{"formula": "rhombohedral BaTiO3", "sg": "R3m", "case": "-0.8% uniaxial strain along [0001]", "experiment": "unstrained BaTiO3 (phase not stated): electron mass = 10 m_e (smallest effective mass, slightly oxygen-deficient)", "xc": "DFT (PBEsol)", "remark": "doubtful", "electron effective mass m* [mₑ]": 0.96}
{"formula": "YMn2O4", "sg": "C2/c", "xc": "DFT (PBE)", "remark": "not the ground state", "V/N [Å³ per atom]": 13}
{"formula": "Cu3In2AlO6", "sg": "C2/m", "case": "biaxial ε_∥ = +3%, (010) plane", "xc": "DFT (PBEsol)", "electron effective mass m* [mₑ]": 0.48}
{"formula": "Fe2PtCo", "sg": "Pmmm", "xc": "SevenNet-l3i5 (machine-learned potential)", "V/N [Å³ per atom]": 12}